DFT (r2SCAN) run on Ba₂C (P2₁/c, no. 14) finished: magnetic moment = 0.00 μB/atom
DFT (r2SCAN) run on Ra₂CaMoO₆ (Fm3̄m, no. 225) finished: magnetic moment = 0.00 μB/atom
DFT (r2SCAN) run on fluorite-type PtAl2 (Fm-3m) finished: magnetic moment = 0.00 μB/atom
DFT (r2SCAN) run on CsCN (R3m, no. 160) finished: magnetic moment = 0.00 μB/atom
DFT (r2SCAN) run on LiY₄Co₃C₄ (Fmmm, no. 69) finished: magnetic moment = 0.00 μB/atom
r2SCAN+U run on Fe₇IrO₁₂ (R3, no. 146) finished: magnetic moment = 0.25 μB/atom
DFT (r2SCAN) run on TiBe₃O (P3, no. 143) (remark: the magnetic order is undecided) finished: magnetic moment = 0.23 μB/atom
DFT (r2SCAN) run on Y₃Cu₄ (R3̄, no. 148) finished: magnetic moment = 0.00 μB/atom
r2SCAN+rVV10 run on Ru₃S₅F₂ (R3̄, no. 148) (remark: the magnetic order is undecided) finished: magnetic moment = 0.07 μB/atom
r2SCAN+rVV10 run on FeIn₂Se₃S (P2₁/m, no. 11) finished: magnetic moment = 0.00 μB/atom
DFT (r2SCAN) run on Sc₂FeRh₄SiB₂ (P4/mbm, no. 127) (remark: the magnetic order is undecided) finished: magnetic moment = 0.03 μB/atom
DFT (r2SCAN) run on PtIr₂O₆ (R3̄m, no. 166) (remark: the magnetic order is undecided) finished: magnetic moment = 0.00 μB/atom
r2SCAN+rVV10 run on NbBi₂Sb (P4/nmm, no. 129) (remark: the magnetic order is undecided) finished: magnetic moment = 0.10 μB/atom
r2SCAN+rVV10 run on Mg₂VSe₄F (P2₁, no. 4) (remark: the magnetic order is undecided) finished: magnetic moment = 0.13 μB/atom
DFT (r2SCAN) run on Mn2Co4GeSi (P4/mmm) finished: magnetic moment = 1.25 μB/atom
r2SCAN+rVV10 run on Ni2Sc2Te5 (P4/mmm) finished: magnetic moment = 0.00 μB/atom